Simulation summary

zinc-blende gallium(III) arsenide (F-43m, No. 216), complex of antisite As on the Ga sublattice and Mg substituting for Ga (As_Ga–Mg_Ga), charge +1, atom: As with 3 Ga at 2.42 to 2.43 Å and 1 Mg at 2.53 Å, 2.5 Å from the defect
functional: HSE06 ΔSCF on r2SCAN geometries
remark: such values missed their lab check; one k-point can split like atoms by about 0.3 eV
As 3d BE shift vs. pristine crystal: -0.32 eV